First-principles data

[r²SCAN] Y6CSe2S3 (space group No. 12): bulk modulus = 86 GPa